Calculated properties

The mean line of the regular Zr atoms 3 to 5.5 Å from the metal in the amorphous ZrO2 in a stack of metal-insulator-metal stack (amorphous ZrO2, TiN(001) electrodes, O excess of 5.2 atoms/nm²) was studied in PBEsol on r2SCAN geometries (remark: one small model of the interface), where its standard deviation over atoms of the initial-state Zr 3d shift equals 0.27 eV.